| Crystal | Symmetry | Theory | Calculated bandgap [eV] |
|---|---|---|---|
| RbInSe2 | C2/c | r2SCANh | 2.92 |